Within MS0, Ag5Cu3 [I4mm] (-1% uniaxial strain along [100]) is found to have a calculated band gap of 0.00 eV.
Al3InN3Sb [Cm] was studied in r2SCAN, where its formation energy equals -0.74 eV/atom.
Within HSE06, Cl6InTi [R-3] is found to have a bulk modulus of 21 GPa.
C3H3BrO2 [Cmc21] (under 4 GPa) was studied in r²SCAN+D3(BJ) (remark: doubtful), where its electron effective mass equals 2.26 m_e.